Formula; Space group; System; Method; Remark; Result
amorphous oxide with a metal composition of In:Ga:Zn = 3:2:1; -; "13 non-hydroxyl O atoms (those within 4 Å of the defect) at interstitial H (charge -1; as a hydroxyl; nearest metals Ga at 2.5 Å, In at 2.6 Å, Zn at 2.6 Å, Zn at 3.0 Å and In at 3.1 Å)"; r²SCAN; "not checked against measurements; a learned potential made the glass; it may ionize in a larger cell; metals trap two of the electrons, and in HSE06 such forms are almost never as stable as charge +1; includes a lasting rearrangement of the glass; without the cell's charged background, about 0.2 eV higher per unit of positive charge"; mean initial-state O 1s core-level shift (CLS) in binding energy vs. the same atoms without the defect 0.00 eV
an O vacancy near the interface of HfO2/SiO2 on Si(001); -; 2.3 Å into the amorphous SiO2 from interface 3, the second interface of SiO2 with HfO2, at a site bonded to 2 Si; HSE06; "one site in one model; includes a wider rearrangement of the stack; not converged with the cell's size; this method missed its lab check"; "ε(+2/0) − E_VBM, Si 0.00 eV; (+2/0) charge transition level below the CBM of Si 1.13 eV; E(+2/0) − E_V, with E_V of amorphous HfO₂ 3.21 eV; separation between the amorphous HfO₂ conduction-band edge and the +2/0 trap level, E_C − E_t 2.34 eV; E(+2/0) − E_V, with E_V of amorphous SiO₂ 3.82 eV; separation between the amorphous SiO₂ conduction-band edge and the +2/0 trap level, E_C − E_t 3.65 eV"
non-crystalline CaMgSi₂O₆; -; one triplet O2 molecule, at the transition state in the bottleneck of one simulation cell, centered 1.91 Å from the nearest atom of the unperturbed glass, shortest contact O···Mg 2.16 Å; r2SCAN+rVV10; "a learned potential made the glass; bonds of the glass change; the search can miss sites where the gas takes an electron or reacts; what the saddle joins is unconfirmed; one of the path's saddles is unconfirmed, so the barrier may be too low; the top is approximate, as no saddle converged"; "net Bader charge on the molecule -0.21 e; on-molecule spin as a fraction of the free-molecule spin (S/S_free) 0.91; molecular bond length 1.240 angstrom; maximum displacement d_max of any glass atom 0.78 angstrom; strain energy stored in the glass 0.66 eV"
clean InAs(111)B-2×2; -; reaction SiH4(g) → SiH3* + H* (dissociative adsorption) at two atoms of one trimer (bare As and bare As), 1.92 nm² cell; HSE06-D3(BJ)//r2SCAN+rVV10; not checked against measurements; E_ads of the unreacted molecule (negative = bound) -0.43 eV
CH₃OH* → CH₃O* + H* on Ir(211) already carrying 1.8 × 10¹⁴ CH₂CHCH₂/cm²; -; surface cell area 1.09 nm²; harmonic transition-state theory on RPBE//rev-vdW-DF2; -; "log10(k_f/s⁻¹) at 200 °C 9.7; log10(k_f/s⁻¹) at 300 °C 10.2; log10(k_f/s⁻¹) at 400 °C 10.6; log10 k_b (s⁻¹ per site, unit coverages) at 300 °C 3.4"
N2 adsorbed on Mo(110) precovered with 8.9 Cl per nm²; -; 1.12 nm² cell; rev-vdW-DF2; -; adsorbate N–N bond length 1.10 angstrom
reaction Zr(CH3O)(MeCp)(CH3)* → Zr(CH3O)(CH3)* + (MeCp)* on Si-terminated ZrSi2(021) (axes c < a < b); -; -; rev-vdW-DF2; this method missed its lab check; activation energy (E_a) relative to the adsorbed reactant state 2.08 eV
oxygen vacancy near the interface between amorphous Al₂O₃ and ZnO(112̄0); -; in a-Al₂O₃, 1.7 Å from interface 1, site bonded to 3 Al, E_F at the ZnO VBM, referenced to molecular O₂; HSE06; "one site in one model; a nearby site is lower; a lower state of another sort isn't counted; a lower structure may be missing; not checked against measurements"; formation energy of the defect with charge q = +2 -0.32 eV
polar orthorhombic (Pca21) ZrO2 with La on 12.5% of the cation sites and W on 6.25% of the cation sites; -; stress-free, one quasi-random Zr26La4W2O64 cell; r2SCAN+rVV10; -; "⟨Z*⟩ of La 4.37 e; ⟨Z*⟩ of Zr 5.40 e; ⟨Z*⟩ of W 6.50 e; ⟨Z*⟩ of O -2.67 e"
wurtzite GaN; P63mc; Sc on Ga's site next to interstitial N, charge 0, C1 but nearly Cs symmetry, atom: the defect's N, with 1 N, 1 Ga and 1 Sc as neighbours; r²SCAN; -; "largest wavenumber from the one-atom partial Hessian (rest of the lattice frozen) 1046 cm^-1; middle principal Einstein frequency of the atom with the rest of the lattice held fixed 654 cm^-1; Einstein-oscillator wavenumber ν̃_E for one atom vibrating along its axis of smallest force constant in an otherwise rigid lattice 144 cm^-1"
O vacancy with 2 N in place of 2 O beside it near the interface of orthorhombic HfO2(100) on amorphous SiO2; -; 0.7 Å from interface 1, on the orthorhombic HfO₂ side; HSE06; "one site in one model; involves a charge at which two N have bonded as N2 or its anion; the defect moves or rebonds away from this site; includes a wider rearrangement of the stack; this method missed its lab check"; "thermodynamic transition level (+4/+3) with respect to the valence band maximum of orthorhombic HfO₂ 2.37 eV; thermodynamic transition level (+3/0) with respect to the valence band maximum of orthorhombic HfO₂ 3.50 eV"
CH₃OH* → CH₃* + OH* on C₂H₅/Ru(101̄5) (C₂H₅ precoverage = 5.9 nm⁻²); -; surface cell area 1.35 nm²; rev-vdW-DF2; "this method missed its lab check on clean surfaces' barriers; the layer rearranges into a higher form than its reference, and a lower one may exist; the layer rearranges into a lower form than its reference; the layer has a lower arrangement that the search missed; the search may have missed a lower arrangement of the layer"; reverse reaction barrier with respect to separately adsorbed products 1.86 eV
RhCl(CO)₂* on CO-precovered Rh(211), 7.5 CO nm⁻²; -; surface cell area 1.07 nm²; RPBE//rev-vdW-DF2; "the same calculation in rev-vdW-DF2 missed its lab check on clean surfaces; an adsorbed state may be short-lived; it may split as it lands"; adsorption energy difference from the bare surface (positive if weaker) 1.80 eV
amorphous oxide with a metal composition of In:Ga:Zn = 10:1:1; -; "In atom (with a share of the trapped electrons; neighbours O at 2.11, 2.14, 2.26 and 2.27 Å; nearest metal In at 3.11 Å; 1.75 Å from the defect) at an O vacancy with one H 3.1 Å away (charge -1; as H on metal; the missing O was bonded to 4 In; the metals nearest to the vacant site are In at 1.7 Å, In at 1.9 Å, In at 2.2 Å, In at 3.1 Å and In at 3.7 Å)"; r²SCAN; "a learned potential made the glass; it may ionize in a larger cell; metals trap two of the electrons, and in HSE06 such forms are almost never as stable as charge +1"; change in atomic-sphere s occupancy Δn_s (same atom, with the defect minus without) 0.15
hydroxylated α-Al₂O₃(0001) with 5.1 terminal and 5.1 bridging OH per nm²; -; etch step *Al + *OH + HI(g) → *Al-I + H2O(g) (HI turning OH into H2O), 1.37 nm² surface cell; r2SCAN+rVV10; "the saddle covers only a later part of the step; the saddle may be that of another motion"; "Al-I distance at the transition state (a bond that the reaction forms) 3.61 Å; O-H distance at the transition state (a bond that the reaction forms) 1.02 Å; iodine–hydrogen separation in the transition state for the bond that breaks 2.23 angstrom; oxygen–aluminum separation in the transition state for the bond that breaks 1.86 angstrom"
fluorinated bixbyite In2O3(111), with 3.4 F per nm²; -; reaction In* + F* + CH3COOH(g) → In(CH3COO)* + HF(g) at a top In atom (originally bonded to 3 O and 3 F), 1.78 nm² cell; ωB97M-V//r2SCAN+rVV10; "not checked against measurements; a state may be metastable"; reaction energy of the ligand's uptake -0.25 eV
amorphous In-Ga-O with In:Ga = 3:1; -; "O atom (bonded to 4 In; 3.98 Å from the defect) (the higher in coupling of 2 such) at interstitial H (charge +1; as a hydroxyl; nearest metals In at 2.6 Å, In at 2.6 Å, In at 2.6 Å, In at 2.8 Å and In at 3.2 Å)"; r²SCAN; "such values missed their lab check; a learned potential made the glass; includes a lasting rearrangement of the glass"; "oxygen-17 quadrupolar coupling C_Q 2.20 MHz; quadrupolar asymmetry parameter η_Q 0.67"
tetragonal P4mm PbTiO₃ (001) grown on a SrO-terminated SrRuO₃(001) bottom electrode and capped with an Ag(001) top electrode, in short circuit; -; 17 cation planes terminated by TiO₂, cubic perovskite SrRuO₃ and fcc Ag electrodes strained to the film, abrupt, single domain, P pointing away from the top electrode; PBEsol with a finer k-mesh on r2SCAN+rVV10 geometries; "the same calculation in HSE06 missed its lab check; the top electrode is strained by up to 5.0%; sensitive to the k-mesh; carriers spilled into the film in r2SCAN+rVV10, so barriers and fields reflect a pinned band edge, not the interface"; "electron Schottky barrier height with polarization pointing away from the interface 0.85 eV; Φ_n (P pointing toward the interface) -0.31 eV; hole injection barrier at the electrode from which the polarization points away 0.77 eV; hole injection barrier at the electrode to which the polarization points 1.94 eV"
aqueous-phase breaking of the Si–O bond in SiF-O by HF at a corner of the triangular prism Si₆O₉, on the edge linking its two triangles, the remaining corners H-terminated, as a cluster model of SiO₂; -; 3 additional explicit H₂O, etchant at 1 mol L⁻¹, associative reaction path; r2SCAN-D4/SMD//B3LYP-D4; this method missed its lab check; "ΔG of the reactant complex vs. separated reactants (25 °C) 24.0 kJ mol⁻¹; Gibbs free energy difference ΔG at 25 °C of transition state 1 (Si-F formation accompanied by H transfer) with respect to the sum of the isolated reactants 42.7 kJ mol⁻¹; ΔG(INT1, adduct) at 25 °C relative to separated reactants 24.2 kJ mol⁻¹; Gibbs free energy of TS2 (Si–O bond formation) relative to the separated reactants at 25 °C 46.2 kJ mol⁻¹; relative free energy at 25 °C of the adduct formed as the second intermediate, with the sum of the isolated reactants set to zero 43.3 kJ mol⁻¹; G(INT3, adduct) − G(separated reactants) at 25 °C 37.6 kJ mol⁻¹"
gas-phase protolysis Si(CH3)3(N(CH3)2) + CH3C(O)OH → Si(CH3)2(N(CH3)2)(OC(CH3)(O)) + CH4; -; -; ωB97M-V//ωB97X-D3(BJ); -; "κ_Eck at 100 °C for the highest-lying TS 2.7; κ_Eck at 200 °C for the highest-lying TS 1.8; κ_Eck at 300 °C for the highest-lying TS 1.5; κ_Eck at 400 °C for the highest-lying TS 1.3"
gas-phase dissociation Y(NH2)(OEt)2⁺ → Y(OEt)2⁺ + NH2; -; -; ωB97M-V//ωB97X-D3(BJ); not checked against measurements; dissociation energy at 0 K 1.46 eV
4H-SiC; -; point defect S_C, 4H polytype, charge +1, spin 1/2, on the hexagonal site of C, about Cs symmetry, nucleus: C with 4 Si at 1.88 to 1.90 Å, 4.46 Å from the atom with the most spin, mean of 3 alike; r2SCAN on HSE06 geometries; in a test radical the isotropic part was over 25% off the all-electron value; "¹³C isotropic hyperfine parameter a_iso 23.3 MHz; ¹³C anisotropic hyperfine parameter b (A∥ = a + 2b) 0.94 MHz"
initially bare rutile GeO2(110), after replacing 8.4 O per nm² by S; -; 1.07 nm² cell; r2SCAN+rVV10; "a rebuilt layer, which a real surface needn't reach; from a provisional projection; sensitive to the slab's thickness"; "pre-modification mean ICOHP of the back bonds to O that survive, at surface Ge that becomes bonded to 1 added S -5.81 eV; mean ICOHP of the intact Ge–O back bonds after modification, for surface Ge bonded to 1 added S -5.92 eV"
amorphous oxide with a metal composition of In:Ga:Zn = 1:4:1; -; "O atom (bonded to 1 In and 2 Ga; 2.44 Å from the defect) at an O vacancy holding one H (charge +1; as H on metal; the missing O was bonded to 2 Ga and 1 Zn; nearest metals Ga at 1.7 Å, Ga at 2.2 Å, Zn at 2.7 Å, Ga at 2.9 Å and Ga at 3.5 Å)"; HSE06 on r2SCAN geometries; "such values missed their lab check; a learned potential made the glass"; oxygen-17 quadrupolar coupling C_Q 5.06 MHz